DFT results

## MgNi3Sn3 (R-3, rhombohedral)
r2SCAN meta-GGA results
density of states at the Fermi energy including spin-orbit interaction: 0.33 per eV per atom

## AgCl4CsH2 (I222, orthorhombic)
r²SCAN+rVV10 results
energy separation between the two highest valence bands: 0.49 eV

## Tm2MoSbO8 (Cmmm)
r²SCAN+U results
ΔE_f: -2.79 eV atom⁻¹

## Co3F4O2 (P-1, triclinic)
r²SCAN+U results
ratio of bulk to shear moduli (K/G): 2.47
longitudinal wave speed c_L: 6.41 km s⁻¹
shear wave velocity: 3.29 km s⁻¹
mean acoustic wave velocity: 3.68 km s⁻¹
Debye temperature T_D: 493 K
κ_L,min: 1.5 W/m-K

## Al4CaMg (F-43m, cubic)
r2SCAN meta-GGA results
elastic modulus c11: 103 GPa
elastic modulus c12: 43.4 GPa
elastic modulus c44: 23.3 GPa

## C7H5IO (P212121, orthorhombic)
r²SCAN+rVV10 results
volume: 11.8 Å³ per atom

## Ba2CuIr3Sn4 (P-4m2, tetragonal)
r2SCAN meta-GGA results
g(E_F): 0.66 per eV per atom

## CdCl6Cs2Pd (I4/mmm, tetragonal)
r²SCAN+rVV10 results
volume: 28.1 Å³ per atom

## hexagonal elpasolite Cs2F6GaNa
r2SCAN meta-GGA results
first-neighbor distance r(Ga–F): 1.90 Å
first-neighbor distance r(Na–F): 2.26 Å
first-neighbor distance r(Cs–F): 3.11 Å

## PdO2 (palladium dioxide) (P63mc, hexagonal)
r²SCAN+rVV10 results
calculated electronic band gap: 1.28 eV

## Au5Ca2Ga3 (P-4m2, tetragonal)
r2SCAN meta-GGA results
first-neighbor distance r(Au–Ga): 2.46 Å
NN Ga–Ga separation: 2.59 Å
NN Au–Au separation: 2.81 Å
first-neighbor distance r(Ca–Au): 3.14 Å

## Dy2Ni2Sn (P4/mbm)
r2SCAN meta-GGA results
interband ε_2 at 0.5 eV: 54
interband ε_2 at 0.75 eV: 58
interband ε_2 at 1 eV: 29
interband ε_2 at 1.25 eV: 26
interband ε_2 at 1.5 eV: 28
interband ε_2 at 2 eV: 19

## IMoNaO6 (P21, monoclinic)
r2SCAN meta-GGA results
m_h* (∥ a): 1.0 m_0
m_h* along b: 1.5 m_0

## C2Cl2O2 (Pbca, orthorhombic)
r²SCAN+rVV10 results
electron effective mass: 4.40 m_0

## Hf4NO (I41md, tetragonal)
r2SCAN meta-GGA results
density of states at the Fermi energy including spin-orbit interaction: 0.38 per eV per atom
atomisation energy per atom including spin-orbit effects: 6.86 eV atom⁻¹

## SrEuBr4 (P2/m)
r²SCAN+rVV10 results
m_h* along b: 21 m_0